{"formula": "Li3SrGaSe4", "sg": "No. 62", "xc": "r2SCAN", "enthalpy of formation [eV per atom]": -1.4}
{"formula": "CuAuSe", "sg": "C222", "xc": "r2SCAN+rVV10", "enthalpy of formation [eV per atom]": -0.1}
{"formula": "Zr5TiN2", "sg": "P2/m", "xc": "r2SCAN", "enthalpy of formation [eV per atom]": -1.0}
{"formula": "Cu2RhO2F", "sg": "No. 164", "xc": "r2SCAN", "enthalpy of formation [eV per atom]": -0.8}
{"formula": "BeP2S6", "sg": "No. 43", "xc": "r2SCAN", "enthalpy of formation [eV per atom]": -0.4}
{"formula": "Bi2VO4", "sg": "No. 139", "xc": "r2SCAN+U+rVV10", "enthalpy of formation [eV per atom]": -1.5}
{"formula": "Mg3Mo", "sg": "P4/nmm", "xc": "r2SCAN", "enthalpy of formation [eV per atom]": 0.0}
{"formula": "NbTe5", "sg": "No. 63", "xc": "r2SCAN+rVV10", "enthalpy of formation [eV per atom]": -0.3}
{"formula": "Sr2RuO5", "sg": "No. 5", "xc": "r2SCAN", "enthalpy of formation [eV per atom]": -2.2}
{"formula": "GeV3OS4", "sg": "P-1", "xc": "r2SCAN+rVV10", "enthalpy of formation [eV per atom]": -1.2}
{"formula": "WRu27Si26", "sg": "No. 221", "xc": "r2SCAN", "enthalpy of formation [eV per atom]": -0.6}
{"formula": "Cu4Bi2O", "sg": "No. 1", "xc": "r2SCAN+rVV10", "enthalpy of formation [eV per atom]": -0.2}